DFT results

Within DFT (PBEsol), a neutral Te monovacancy (V$_{Te}$) in HgTe (F$\bar{4}$3m) (32-site supercell) is found to have an average outward displacement of the defect's nearest neighbors of 0.602 Å and a largest atomic shift in the host crystal of 0.602 Å.
Within DFT (PBEsol), a RuNiCo(010) slab (Imm2) (film thickness 7.1 Å) is found to have an E$_{surf}$ of 3.20 J/m².
Within DFT (PBEsol), a L12 PtFe$_{3}$(111) slab (Pm$\bar{3}$m) (film thickness 8.5 Å) is found to have a mean distance to the closest neighbouring atom of 2.567 Å, an extent of the slab's atomic coordinates along the surface normal of 6.367 Å and a shortest interatomic distance d$_{min}$ of 2.540 Å.
Within DFT (PBEsol), LaCuNCl (R3m) (remark: doubtful: it includes the strain energy of another functional's geometry) is found to have a formation energy of -1.11 eV/atom.
A 2D slab of MoWO$_{6}$ (Pm) (2-layer) was studied in PBE0@PBE, where its calculated band gap equals 2.91 eV.
A C substitutional on N (C$_{N}$) (next to 4 Nb and 2 Ti) in NbTiN$_{2}$ (Pmm2) (with 6.25% carbon) was studied in DFT (PBE), where its lattice parameter a equals 2.792 Å, its lattice constant b equals 2.938 Å, its cell length c equals 5.091 Å, its mean distance between the dopant and its 6 nearest neighbours equals 2.209 Å and its relative change in volume per atom equals 0.463 %.
Sn$_{2}$VTaS$_{6}$TeSe (P3m1) was studied in PET-OMat-S (machine-learned potential) (remark: doubtful: it includes the strain energy of another functional's geometry), where its energy of mixing ΔE$_{mix}$ (reference states: Ta$_{2}$Sn$_{2}$S$_{6}$TeSe and V$_{2}$Sn$_{2}$S$_{6}$TeSe, both in space group P3m1) equals -16.50 meV/atom.
Within PBE+D3(BJ), a sheet of WVS4 (C2/m) (3 layers) is found to have a WF of 5.88 eV.
Within DFT (PBE), a NbP(110) slab (I4$_{1}$md) (film thickness 7.0 Å) is found to have a WF of 3.91 eV.
Within r2SCAN meta-GGA, a Fe$_{4}$Mn$_{3}$(0001) slab (R$\bar{3}$m) (film thickness 11.2 Å) (remark: doubtful: it includes the strain energy of another functional's geometry) is found to have an E$_{surf}$ of 3.27 J/m².
Within DFT (PBEsol), a 2D slab of GeS is found to have a calculated band gap of 1.66 eV.
Within DFT (PBE), TiZrSr$_{2}$O$_{6}$ (P4/mmm) is found to have a formation energy of -3.19 eV/atom.